DFT results

crystal; symmetry; case; functional; onsite force constant Φ_ii of the molybdenum atom along any direction [eV/Å²]
zinc-blende AlAs; F-43m; Mo on Al's site, charge +1, 2 unpaired electrons; r2SCAN; 14.3